First-principles data

At the rev-vdW-DF2 level, the reaction Al(C2H5)2(acac)* → Al(C2H5)(acac)* + C2H5* on Al/Cu-terminated η2-CuAl(001) (axes b < c < a) (acac: acetylacetonate) (remark: the saddle has no imaginary mode on a rigid slab) shows a length of the breaking Al-C bond in the transition state of 2.14 Å, a q_ads(TS), net Bader charge of -1.52 e and a zero-point energy correction to the forward activation energy of 0.00 eV.